Computed values

| Compound | Symmetry | Theory | Spontaneous polarization Ps [μC/cm²] | expt. |
|---|---|---|---|---|
| CsKFe2Si2O8 | P2_1 | r²SCAN+U+rVV10, at 0 K, by one route | 3.6 | - |
| cubic strontium titanate | - | r²SCAN, at 0 K, by one route | 0 | - |
| NbSI2 | P1 | r²SCAN+D4, at 0 K, by one route | 38.8 | - |
| BiFeO3 | Cm | r²SCAN+U, at 0 K, by one route | 150.8 | BiFeO3 (distorted perovskite, R3c): spontaneous polarisation = 100 μC/cm² (approximate) |
| MnGa3O6 | P1 | r²SCAN+U, at 0 K, by one route | 101.3 | - |
| Bi2MoO6 | Pca21 | r²SCAN+U, at 0 K, by one route | 82.0 | - |
| RbBiF4 | Pnma | r²SCAN, at 0 K, by one route | 0 | - |
| LiCaMgFeO4 | P2_1/m | r²SCAN+U+rVV10, at 0 K, by one route | 0 | - |
| Rb4La2BiSbF16 | P1 | r²SCAN, at 0 K, by one route | 23.0 | - |